Q: What does GGA-PBEsol give for MgGa2GeN4 [I-42m]?
A: The hole conductivity effective mass (directional harmonic mean) is 0.486 mₑ, the G_VRH is 92.92 GPa, the E_VRH is 236.4 GPa, the c11 is 252.0 GPa and the c12 is 128.4 GPa.